Compound & Symmetry & Theory & Reflectance dip wavelength [nm] & R at the reflectance dip [%] \\
\hline
Sr$_3$Mn$_2$MoO$_9$ & P$\bar{3}$m1, trigonal & r²SCAN+U & 520 & 15 \\